Simulation summary

[PBE] CuAgBr2 (space group P-4m2) (remark: doubtful: the cell and its end members may not have kept one structure): energy of mixing from AgBr and CuBr in the F-43m structure = 6.116 meV/atom